Calculated properties

When the technetium silicide Tc$_5$Si$_3$ in I4/mcm is calculated with r²SCAN, the atomic volume is 13.3 Å^3/atom.